SrNi2As2O8 (R-3), neutral O vacancy (4-fold site), 52-atom cell, from the pure elements / PBEsol / E_f: 1.8 eV